Computed values

[LAK] Pd3InSn2 (P-6m2): density of states within about 0.2 eV of the Fermi level = 0.427 states/eV per atom
[rev-vdW-DF2] Ti2TaSe4Te2 (P3m1, no. 156) (remark: doubtful: the average over energy may be far from the value at the Fermi level itself, and can even change the other way): density of states within about 0.2 eV of the Fermi level = 0.833 states/eV per atom
[DFT-PBEsol] VTlAgF6 (F-43m, no. 216), ε_biax = -4.5% in the (111) plane (remark: doubtful: the average over energy may be far from the value at the Fermi level itself, and can even change the other way): density of states within about 0.2 eV of the Fermi level = 0.908 states/eV per atom
[BEEF-vdW] Ga2PdCo2IrMn2 (P-4m2, no. 115), (001)-plane biaxial strain: +2.4%, cell clamped out of plane: density of states within about 0.2 eV of the Fermi level = 0.348 states/eV per atom, spin polarisation near the Fermi level = 53.62 %, largest spin moment on one atom = 3.389 μB
[rSCAN] CaF2-type nickel disilicide, ε_biax = -1.5% in the (001) plane: density of states within about 0.2 eV of the Fermi level = 0.269 states/eV per atom, mean Fermi velocity = 7.062 10⁵ m/s
[DFT-PBEsol] Pd5Os4 (I4/mmm, no. 139): density of states within about 0.2 eV of the Fermi level = 1.085 states/eV per atom, shear modulus (Hill average) = 130.2 GPa, Young's modulus (Hill average) = 337.7 GPa, elastic constant C11 = 427.5 GPa, elastic constant C12 = 177.2 GPa, elastic constant C13 = 212.6 GPa
[DFT-r2SCAN] PdHf2As4 (P-4m2, no. 115), +2.25% shear deformation between [110] and [001]: density of states within about 0.2 eV of the Fermi level = 0.341 states/eV per atom, energy relative to the unstrained cell = 1.742 meV/atom, shear stress = 1.336 GPa
[TM] Zn6N (P-31m, no. 162): density of states within about 0.2 eV of the Fermi level = 0.339 states/eV per atom
[DFT-r2SCAN] W3Ta2N5 (Amm2, no. 38), ε_biax = +1% in the (001) plane: density of states within about 0.2 eV of the Fermi level = 0.396 states/eV per atom, energy relative to the unstrained cell = 5.075 meV/atom, mean in-plane stress, positive in tension = 7.716 GPa
[r²SCAN+rVV10] Hf3GeO (Cmcm, no. 63): density of states within about 0.2 eV of the Fermi level = 0.272 states/eV per atom
[DFT-r2SCAN] NiSbSn (R-3m, no. 166), ε_biax = -1% in the (0001) plane: density of states within about 0.2 eV of the Fermi level = 0.497 states/eV per atom, energy relative to the unstrained cell = 0.396 meV/atom, mean in-plane stress, positive in tension = -0.274 GPa
[WC] Al6ScMg (P4/mmm, no. 123), ε_biax = -0.5% in the (001) plane: density of states within about 0.2 eV of the Fermi level = 0.396 states/eV per atom
[SCAN+rVV10] arsenic monosulfide (AsS) (F-43m, no. 216): density of states within about 0.2 eV of the Fermi level = 0.596 states/eV per atom, mean Fermi velocity = 7.343 10⁵ m/s, energy relative to the C2/c structure = 705.7 meV/atom
[DFT-PBEsol] CuNiPTe2 (Cmc2_1, no. 36), lattice fixed to that of PtCuPTe2: density of states within about 0.2 eV of the Fermi level = 0.527 states/eV per atom
[PBEsol+SOC] NiCoCe2N (P4/mmm, no. 123): density of states within about 0.2 eV of the Fermi level = 2.186 states/eV per atom, largest spin moment on one atom = 0.609 μB, largest orbital moment on one atom, in size = 0.037 μB
[HSEsol] body-centered cubic palladium: density of states within about 0.2 eV of the Fermi level = 0.911 states/eV per atom, mean Fermi velocity = 6.966 10⁵ m/s
[r²SCAN+D3(BJ)] RuOCl2 (Immm), at 2 GPa: density of states within about 0.2 eV of the Fermi level = 0.240 states/eV per atom, mean Fermi velocity = 7.328 10⁵ m/s
[optPBE-vdW] YCa3 (P4/nmm, no. 129): density of states within about 0.2 eV of the Fermi level = 1.371 states/eV per atom
[AM05] Al5RuCu4 (P4/mmm, no. 123): density of states within about 0.2 eV of the Fermi level = 0.215 states/eV per atom
[HISS] Pt4FeNi3 (P4/mmm, no. 123): density of states within about 0.2 eV of the Fermi level = 0.266 states/eV per atom, spin polarisation near the Fermi level = -30.18 %, largest spin moment on one atom = 3.534 μB
[PBEsol+D3(BJ)] BaSr5 (P4/mmm, no. 123): density of states within about 0.2 eV of the Fermi level = 1.102 states/eV per atom
[DFT-PBEsol] HgPb3Te4 (P4/mmm, no. 123): density of states within about 0.2 eV of the Fermi level = 0.361 states/eV per atom
[OFR2] Ir3Si (I4/mcm), -1% biaxial strain in the (110) plane (remark: doubtful: the average over energy may be far from the value at the Fermi level itself, and can even change the other way): density of states within about 0.2 eV of the Fermi level = 0.578 states/eV per atom
[DFT (LDA)] nickel monosilicide (NiSi) (P4/mmm, no. 123): density of states within about 0.2 eV of the Fermi level = 0.425 states/eV per atom, mean Fermi velocity = 5.216 10⁵ m/s
[r²SCAN-L] Ti2Ta5 (R-3m), +2% uniaxial strain along [11-20]: density of states within about 0.2 eV of the Fermi level = 1.685 states/eV per atom
[DFT-HSE06] NiPdGe2 (P2_1/m, no. 11), at a pressure of 6 GPa: density of states within about 0.2 eV of the Fermi level = 0.255 states/eV per atom
[SOGGA] Au5Pt (P-62m, no. 189), -3% strain along the [1-100] axis, no transverse cell relaxation: density of states within about 0.2 eV of the Fermi level = 0.334 states/eV per atom
[r²SCAN-L] InIrSr2O6 (C2/m, no. 12): density of states within about 0.2 eV of the Fermi level = 0.454 states/eV per atom, spin polarisation near the Fermi level = -97.31 %, largest spin moment on one atom = 1.051 μB
[DFT-PBEsol] In4AuPd5 (P4/mmm, no. 123), ε_biax = +3% in the (100) plane: density of states within about 0.2 eV of the Fermi level = 0.355 states/eV per atom, energy relative to the unstrained cell = 6.434 meV/atom, mean in-plane stress, positive in tension = 2.479 GPa
[OFR2] TiHf3N2 (Amm2, no. 38): density of states within about 0.2 eV of the Fermi level = 0.437 states/eV per atom
[HSEsol+SOC] PbPt5P (P4/mmm, no. 123), ε_biax = +2.4% in the (110) plane: density of states within about 0.2 eV of the Fermi level = 0.300 states/eV per atom
[HISS] PdSi (Pm-3m): density of states within about 0.2 eV of the Fermi level = 0.260 states/eV per atom, mean Fermi velocity = 11.13 10⁵ m/s, energy relative to the Pnma structure = 321.4 meV/atom